Simulation summary

tetragonal Y2FeAl4Ge2 [I4/mmm] / PBEsol / density of states within about 0.2 eV of the Fermi level 0.411 states/eV per atom